First-principles data

AlSi2C2N (Cmc2_1), (0 1 0) surface / DFT-r2SCAN / surface energy γ 2.33 J m-2